Simulation summary

rev-vdW-DF2 run on surface reaction MoF5(ads) + AlH3(ads) → AlH3F(ads) + MoF4(ads) on Mo(110) (remark: this method missed its lab check; a reactant or product has no intact minimum; further bonds break past the saddle) finished: E_a relative to separately adsorbed reactants = 0.77 eV
optB88-vdW//rev-vdW-DF2 run on the reaction CH2CCH* + O* → CHCCH* + OH* on Ru(10-11) (remark: the same calculation in rev-vdW-DF2 missed its lab check) finished: E_a relative to separately adsorbed reactants = 1.49 eV